Computed values

Crystal  System  Method  Remark  Result
α-cristobalite SiO₂(101) slab with single (Q3) silanols at a coverage of 4.9 nm⁻²  O atom (in Cl3H2MoO2; bonded to H and Mo; donating an H bond to O; one of 2 alike) of the adsorbed product of the step O-MoOCl3* + H2O → O-MoCl3(OH)2* (earlier: MoOCl4 binds at O-H and loses Cl as HCl), surface coverage 0.61 nm⁻²  r²SCAN ΔSCF on r²SCAN+rVV10 geometries  its lab check passed, but had no case like this; the product may have lower forms  O 1s binding energy (referenced to the vacuum level of the adsorbate-free surface, calibrated to one measured line) 537.88 eV; O 1s relative binding energy (substrate line set to zero) -0.09 eV; initial-state contribution to the O 1s core-level shift relative to the substrate peak 1.31 eV; final-state (screening) contribution to the O 1s binding energy shift from the substrate line -1.40 eV
Al₂O₃(0001) (α phase, clean surface)  surface O atom (bonded to 2 Al, and to W of the adsorbate; 0.3 Å above the adsorbate-free surface's top heavy atom) beside reacted WF6 (split into F4W (on Al and O) and 2 × F (on Al)), surface coverage 0.73 nm⁻²  HSE06 ΔSCF on r²SCAN+rVV10 geometries  its lab check passed, but had no case like this; other products may be lower; less sure, as electrons probably drifted into a level that the hole pulls down  O 1s binding energy (referenced to the vacuum level of the adsorbate-free surface, calibrated to one measured line) 537.14 eV; O 1s relative binding energy (substrate line set to zero) 1.90 eV
bare monoclinic ZrO2(-111)  surface O atom (bonded to H and 2 Zr; donating an H bond to O; 0.1 Å above the adsorbate-free surface's top heavy atom) beside reacted H2O (split into OH (on Zr) and H (on O)), coverage 0.75 per nm²  HSE06 ΔSCF on r²SCAN+rVV10 geometries  its lab check passed, but had no case like this; other products may be lower  O 1s binding energy (referenced to the vacuum level of the adsorbate-free surface, calibrated to one measured line) 536.13 eV; O 1s relative binding energy (substrate line set to zero) 0.95 eV
hydroxylated wurtzite ZnO(0001), with 5.6 bridging OH per nm²  surface O atom (bonded to Zn, and to Sn of the adsorbate; accepting an H bond from O; 0.5 Å above the adsorbate-free surface's top heavy atom) beside the adsorbed product of the step O-H* + Sn(NMe2)4 → O-Sn(NMe2)3* + HNMe2, coverage 0.92 per nm²  r²SCAN ΔSCF on r²SCAN+rVV10 geometries  its lab check passed, but had no case like this; the slab has an unscreened polarization field; the slab's own field lowers the top's lines by roughly 0.2 eV against the substrate's; the product may have lower forms  O 1s binding energy (referenced to the vacuum level of the adsorbate-free surface, calibrated to one measured line) 532.21 eV; O 1s relative binding energy (substrate line set to zero) -1.06 eV; initial-state contribution to the O 1s core-level shift relative to the substrate peak -1.08 eV